compound	symmetry	functional	largest spin moment on one atom [μB]
Co5Al3O9F	Pm	PBE+U	2.740